r²SCAN with HSE06 band edges gives Zr3Au on Ge(111) (remark: this method failed its lab check) an electron barrier of 0.35 eV and a hole barrier of 0.31 eV.

r²SCAN with HSE06 band edges gives PdCu in contact with β-Ga₂O₃(001) (remark: this method failed its lab check) an electron barrier of 1.43 eV and a hole barrier of 2.76 eV.